First-principles data

With r2SCAN, we obtain for silicon at the Σ9 (114)[1-10] symmetric tilt grain boundary in bcc molybdenum (area per solute atom of 0.84 nm²) (remark: this method missed its lab check) a segregation energy from a substitutional site in bulk Mo (negative if bound) (most stable site) of -1.32 eV.